First-principles data

At the PBE+D3(BJ) level, SSeW (P-3m1, #164) (under uniaxial strain of +0.75% in the [11-20] direction) shows a lowest optical phonon at the zone centre (negative if imaginary) of 27.51 cm⁻¹, a mean electronic relative permittivity of 12.41 and a long-wavelength refractive index (mean over directions) of 3.523.
According to PET-MAD-S 1.6+D3(BJ) (machine-learned potential), NbP (I4<sub>1</sub>md, #109) has a lowest optical phonon at the zone centre (negative if imaginary) of 180.9 cm⁻¹.
At the PET-OMat-S (machine-learned potential) level, CN<sub>4</sub>Nb<sub>4</sub>Ti (C2/m, #12) shows a lowest optical phonon at the zone centre (negative if imaginary) of 101.8 cm⁻¹.
According to PBE+D3(BJ), tetragonal Bi<sub>2</sub>Pd (biaxial ε<sub>∥</sub> = +1.2%, (001) plane) has a lowest optical phonon at the zone centre (negative if imaginary) of 43.92 cm⁻¹.
According to WC, AuNaSe (P4/nmm, #129) has a lowest optical phonon at the zone centre (negative if imaginary) of -66.95 cm⁻¹.
At the PBE level, a sheet of TaS2 shows a lowest optical phonon at the zone centre (negative if imaginary) of 207.5 cm⁻¹.
At the PET-OMat-S (machine-learned potential) level, Li<sub>2</sub>Pd<sub>7</sub>Pt<sub>7</sub> (C2, #5) shows a lowest optical phonon at the zone centre (negative if imaginary) of 52.52 cm⁻¹.
According to PBEsol, cubic SrSnO3 (Pm-3m) has a lowest optical phonon at the zone centre (negative if imaginary) of 55.48 cm⁻¹.
At the MACE-MPA-0 (machine-learned potential) level, Cu<sub>6</sub>InSn (P4/mmm, #123) shows a lowest optical phonon at the zone centre (negative if imaginary) of 81.94 cm⁻¹.
At the PET-MAD-S 1.6 (machine-learned potential) level, AlAsIn<sub>2</sub>N<sub>2</sub> (Imm2, #44) shows a lowest optical phonon at the zone centre (negative if imaginary) of 96.76 cm⁻¹.
According to PET-OMAD-S (machine-learned potential), Ir<sub>11</sub>Ni (P-6m2, #187) has a lowest optical phonon at the zone centre (negative if imaginary) of 28.50 cm⁻¹.
According to PET-OMat-S (machine-learned potential), ilmenite-type O<sub>3</sub>SnZn (+3% biaxial strain parallel to (0001), zero out-of-plane strain) has a lowest optical phonon at the zone centre (negative if imaginary) of 78.63 cm⁻¹.